Computed values

WC gives trigonal Ca2MgH6 (space group #164) a formation energy of -0.5 eV/atom.

DFT-r2SCAN gives Zn3AsBr3 (space group Pm) a formation energy of -0.8 eV/atom.

DFT (LDA) predicts that hexagonal BaPtSe (space group #194) (remark: doubtful: it includes the strain energy of another functional's geometry) has a formation energy of -1.2 eV/atom.

SCAN predicts that orthorhombic Cs2ZrSe3 (space group #63) (remark: doubtful: it includes the strain energy of another functional's geometry) has a formation energy of -1.6 eV/atom.

DFT-r2SCAN gives tetragonal ScTaO4 (space group #141) a formation energy of -3.3 eV/atom.

DFT-PBEsol gives tetragonal Pb4Sb2O (space group #139) a formation energy of -0.2 eV/atom.

DFT-r2SCAN predicts that Pb5SnS5Se (space group P3m1) has a formation energy of -0.6 eV/atom.

DFT-r2SCAN gives orthorhombic Zr6Ag3AlIn2 (space group #65) a formation energy of -0.2 eV/atom.

PET-OMat-S (machine-learned potential) gives hexagonal GeCu (space group #194) a formation energy of 0.1 eV/atom.

DFT (LDA) predicts that hexagonal Co9NiIr2 (space group #189) (remark: doubtful: it includes the strain energy of another functional's geometry) has a formation energy of 0.1 eV/atom.

DFT-PBEsol predicts that BaSrTi2N4 (space group I-4) has a formation energy of -1.3 eV/atom.

SevenNet-0 (machine-learned potential) gives tetragonal HfTiN2O (space group #107) a formation energy of -2.1 eV/atom.

MACE-MPA-0 (machine-learned potential) gives BaNb2O6 (space group P4/mmm) a formation energy of -2.9 eV/atom.

MACE-MPA-0 (machine-learned potential) gives SrAlAuS3 (space group Cmcm) a formation energy of -1.0 eV/atom.

mBEEF gives cubic MgAu2Sn (space group #225) a formation energy of -0.4 eV/atom.

mBEEF predicts that orthorhombic LaYCu2Ga6 (space group #38) (remark: doubtful: it includes the strain energy of another functional's geometry) has a formation energy of -0.6 eV/atom.